According to optB88-vdW//rev-vdW-DF2, the reaction Ir(C2H4)2(acac)* → Ir(C2H4)2* + acac* on Ir(211) precovered with 4.4 Al per nm² (1.82 nm² cell, acac: acetylacetonate) (remark: the same calculation in rev-vdW-DF2 missed its lab check on clean surfaces' barriers; an adsorbed state may be short-lived; the barrier may be far too high, as the path may not begin at the reactant's lowest pose; no saddle was found on the path) has an energy of the proposed path's top above the adsorbed reactant of 0.43 eV.

According to HSE06 on r2SCAN+rVV10 geometries, La-substituted wurtzite ZnO (cation-site fraction 4.17%) with compensating cation vacancies (cation-site fraction 2.08%) (unstressed, one Zn₄₅La₂O₄₈ SQS, uniform polarity inversion across the flat-layer hexagonal state) has a calculated band gap (at the transition state) of 2.71 eV.

At the r2SCAN ΔSCF on r2SCAN+rVV10 geometries level, a surface F atom (bonded to Ga, and to Hf of the adsorbate; 0.3 Å below the adsorbate-free surface's top heavy atom; one of 3 alike) beside reacted HfCl4 (split into Cl3Hf (on F and Ga) and Cl (on Ga)) on fluorinated β-Ga2O3(010), with 2.9 terminal F and 8.7 bridging F per nm² (coverage 0.73 per nm²) (remark: its lab check passed, but had no case like this; the surface is metastable, as it has a lower form; other products may be lower) shows a core-level F 1s binding energy (from the vacuum level of the adsorbate-free surface, calibrated to one measured line) of 692.42 eV.

According to PBEsol ΔSCF on r2SCAN+rVV10 geometries, a Cl atom (bonded to 3 Ta of the surface; one of 3 alike) of reacted WCl5 (split into ClW (on Ta) and 4 × Cl (on Ta)) on bare (110)-oriented tantalum surface (adsorbed at an areal density of 0.81/nm²) (remark: not checked against measurements; other products may be lower) has a core-level Cl 2p3/2 binding-energy shift (relative to Cl bonded to H in gaseous HCl, after adding the adsorbate-free surface's work function) of -2.86 eV.

At the r2SCAN+rVV10 level, one Se atom on freestanding h-BN monolayer with a Stone–Thrower–Wales defect (transition state for passage through the defect, whose two faces differ after relaxation, one taken as the upper) (remark: bonds of the sheet break open; new bonds form within the sheet; the atom heals the defect) shows a net spin moment of 0.00 μB.

According to r2SCAN, Ge in No. 194 (hexagonal-diamond structure, in tension along [0001], other stresses relaxed) has a transverse strain (perpendicular to the load and to [2-1-10], at 15% tensile strain) of -1.0 %, a transverse strain (perpendicular to the load and to [2-1-10], at 17.5% tensile strain) of -1.1 %, a transverse strain (perpendicular to the load and to [2-1-10], at 20% tensile strain) of -1.2 % and a transverse strain (perpendicular to the load and to [2-1-10], at 22.5% tensile strain) of -1.2 %.

At the RPBE level, an individual Bi atom on the (100) surface of Rh (remark: the same calculation in r2SCAN+rVV10 missed its lab check on barriers) shows a hopping diffusion barrier in the easiest direction of 0.789 eV.

According to HSE06 on r2SCAN geometries, S on Zn's site at the S core of the 30° Shockley partial in ZnS in No. 216 (Burgers vector 1/6⟨112⟩, line along ⟨110⟩, glide plane (111), core structure: glide set, unreconstructed, one defect per 15.2 Å of line) (remark: not checked against measurements) has a most stable charge state (at the core, Fermi level at mid-gap) of 0.00 e, a most stable charge state (in the bulk, Fermi level at mid-gap) of 0.00 e, a transition level above the bulk valence band (+2/0, at the core) of 1.64 eV, a transition level above the bulk valence band (0/-2, at the core) of 2.67 eV, a transition level above the bulk valence band (+2/+1, in the bulk) of 0.19 eV and a transition level above the bulk valence band (+1/0, in the bulk) of 0.70 eV.

According to r2SCAN on r2SCAN+rVV10 geometries, a free-standing rutile (P42/mnm) TiO₂(110) slab with 6 cation layers (2×1 lateral cell (38 Å²), no adsorbates, 1 substitutional Ce at Ti sites, dopants in the film centre) (remark: not checked against measurements) has a solution energy (taking up fluorite CeO2 and giving off rutile TiO2) of 2.151 eV per Ce and a magnitude of the change on doping in the vacuum-level step of 0.43 eV.

At the r2SCAN+rVV10 level, the reaction La-O-H* + SiH(NMe2)3 → La-O-SiH(NMe2)2* + HNMe2 (next cycle's ligand exchange; following O-H* + LaCp3 → O-La(C5H5)2* + CpH and then O-La(C5H5)2* + H2O → O-La(C5H5)(OH)* + CpH and then O-La(C5H5)(OH)* + H2O → O-La(OH)2* + CpH; the grafted La is bonded to two O and two OH of the surface) on α-cristobalite SiO₂(101) with a single-silanol density of 4.9 nm⁻² (calculated in a cell of 1.63 square nanometers) (remark: the reference surface relaxed to a lower form; the starting fragment isn't quite the equation's) shows a calculated gap of the thin slab with its surface states (before the step) of 5.79 eV and a calculated gap of the thin slab with its surface states (after the step, with any gaseous product gone) of 4.87 eV.

According to ωB97X-D3(BJ), the reactant complex of the gas-phase ligand exchange Al(CH3CH(CH3)O)(CH3)2 + SiCl(CH3)3 → Al(CH3CH(CH3)O)(CH3)Cl + Si(CH3)4 (singlet) has a Al-C distance (bond that the reaction breaks) of 1.96 Å, a Al-C Mayer bond order (bond that the reaction breaks) of 1.08, a Si-Cl distance (bond that the reaction breaks) of 2.13 Å, a Si-Cl Mayer bond order (bond that the reaction breaks) of 0.89, a Al-Cl distance (bond that the reaction forms) of 2.58 Å and a Al-Cl Mayer bond order (bond that the reaction forms) of 0.30.

According to ωB97M-V//r2SCAN+rVV10, the reaction PH3(g) → PH2* + H* (dissociative adsorption; PH2 goes to the Ga atom and H to the N atom) at two top atoms that face each other across a trough (bare Ga and bare N) on clean GaN(10-10) surface (cell cross-section 1.32 nm² parallel to the surface) (remark: not checked against measurements) has an adsorption energy before reaction (negative if bound) of -0.99 eV and a reaction energy (from the separated reactants to the product) of -1.89 eV.